DFT results

| crystal | symmetry | system | method | result |
|---|---|---|---|---|
| C6H5IN2 | P-1, triclinic | - | LDA | calculated lowest direct band-gap energy E_dir 1.363 eV |
| LiCu2InTiSe4 | P-42m, tetragonal | - | HSE06 | calculated lowest direct band-gap energy E_dir 2.134 eV |
| Mg4HgPbSe4Te2 | Cm | -3% biaxial strain in the (010) plane | HSE06 | calculated lowest direct band-gap energy E_dir 2.153 eV; strain energy E_s 6.670 meV/atom; average in-plane normal stress (+ tensile, − compressive) -1.093 GPa |
| Rn | P6_3/mmc, hexagonal | - | HSEsol | calculated lowest direct band-gap energy E_dir 5.991 eV; hole effective mass (harmonic mean over directions) 1.649 m_0 |